- Ru5Sc4Zr (P4/mmm): PET-OMAD-S (machine-learned potential) (remark: without LO-TO splitting) highest zone-center phonon 293 cm-1
- AgBiSn (I4mm), (110) face, 11.9 Å film: DFT (PBEsol) density of states within about 0.2 eV of the Fermi level 0.401 states/eV per atom
- P2S6Ti (R3), 2D sheet, 2 layers: rVV10 computed smallest direct gap 1.336 eV
- Cs2BaHg2S4 (C2/m): r2SCAN meta-GGA bulk modulus 22 GPa
- Sr2NiCuSb2 (P-6m2): TPSS (remark: doubtful) density of states within about 0.4 eV of the Fermi level 0.437 states/eV per atom
- BaLaTe2 (R-3m), (11-20) face, 11.6 Å film: HSE06 hybrid DFT work function 2.28 eV
- WP2 (C2/m), (010) surface, 4.7 Å film: PET-OMat-S (machine-learned potential) surface energy 1.72 J/m2
- Cu3Ti4 (P6/mmm): PET-OMAD-S (machine-learned potential) formation energy -0.10 eV/atom
- Pb5SSe2Te2 (Imm2), (010) face, 9.3 Å film: HSE06 hybrid DFT computed band gap 1.13 eV
- CuIr2Zr (P4/mmm): mBEEF density of states within about 0.4 eV of the Fermi level 0.684 states/eV per atom
- Ni4Pd4Pt (I4/mmm), substitutional iron impurity at the nickel site, 1 in 12: r2SCAN+rVV10 substitution energy -0.76 eV
- S7Sn4Te (P3m1): HSE06+D3 lattice constant a 7.404 Å, lattice constant c 6.288 Å, density 4.600 g/cm³, mean distance to the nearest neighbour 2.589 Å, mean spacing of the layers 6.288 Å
- Au2MgYZn2 (P-3m1): HSE06 hybrid DFT (remark: doubtful: it includes the strain energy of another functional's geometry) formation energy -0.58 eV/atom
- NaRbS (P4/nmm), substitutional lead impurity at the sodium site, 1 in 8: WC net spin moment of the cell 0.925 μB, largest spin moment on one atom 0.350 μB
- CaO6PdSe (P312), (11-20) face, 5.0 Å film: HSE06 hybrid DFT electron affinity 5.43 eV
- In2Ni8P (P4/mmm): r2SCAN+rVV10+SOC density of states within about 0.4 eV of the Fermi level 0.769 states/eV per atom
- AlCCrTi (P-6m2): MACE-MPA-0 (machine-learned potential) bulk modulus 158 GPa
- AlCa4Zn (P4/mmm), (110) face, 5.2 Å film: HSE06 hybrid DFT (remark: doubtful: it includes the strain energy of another functional's geometry) surface energy 0.57 J/m2
- MoTi4 (P2_1/m), (010) face, 8.7 Å film: EAM (force field) (remark: doubtful) surface energy 1.47 J/m2
- Hf3TiIn (Cmcm), (001) surface, 4.4 Å film: r2SCAN meta-GGA surface energy 1.63 J/m2
- Ba2FeO6W double perovskite (Fm-3m), substitutional copper impurity at the iron site, 1 in 4: DFT (PBEsol) density of states within about 0.4 eV of the Fermi level 0.290 states/eV per atom, spin polarisation near the Fermi level -89.73 %, net spin moment of the cell 13 μB, largest spin moment on one atom 3.648 μB
- N4OSTi4 (Cm): evGW@r2SCAN computed band gap 3.89 eV
- As2GaIn (I-42m), neutral vacancy on the arsenic sublattice (next to 1 Ga and 3 In), 32-atom cell, from the pure elements: DFT (PBEsol) formation energy 2.25 eV
- Mo4Nb3W2 (P-3m1): r2SCAN meta-GGA lattice constant a 4.512 Å, lattice constant c 8.346 Å
- B2Fe2NbTa (Amm2), substitutional ruthenium impurity at the iron site (next to 1 B, 4 Fe, 1 Nb and 4 Ta), 1 in 10: PET-OMat-S (machine-learned potential) substitution energy -0.03 eV
- C6Mo3Si2Ti (P3m1), substitutional vanadium impurity at the titanium site, 1 in 4: DFT (PBEsol) density of states within about 0.4 eV of the Fermi level 0.444 states/eV per atom
- K5LiSb2 (R-3m), substitutional magnesium impurity at the lithium site, 1 in 4: DFT (PBEsol) (remark: doubtful) net spin moment of the cell 0.242 μB, largest spin moment on one atom 0.010 μB
- Hf3Zr3In (P63/m), neutral Hf-on-In antisite, 28-atom cell, from the pure elements: r2SCAN+SOC (remark: doubtful: it includes the strain energy of another functional's geometry) formation energy 0.63 eV
- Ag2CdSe4Sn (Fmm2): DFT (PBEsol) lattice constant a 8.466 Å, lattice constant b 8.472 Å, lattice constant c 12.16 Å, density 5.809 g/cm³, mean distance to the nearest neighbour 2.591 Å, mean distance from Ag to its 4 nearest neighbours 2.594 Å [observed: Ag2CdSe4Sn (orthorhombic, Cmc21): density = 5.821 g/cm³ (calculated from X-ray lattice parameters)]
- CuGa6Pd5 (Cmmm), (010) face, 19.5 Å film: r2SCAN meta-GGA computed band gap 0.00 eV
- NaGaAs (C2/m), (001) surface, 14.2 Å film: HSE06 hybrid DFT electron affinity 2.23 eV
- NbVO5 (P21/m), (010) surface, 7.4 Å film: r2SCAN meta-GGA ionization potential 7.15 eV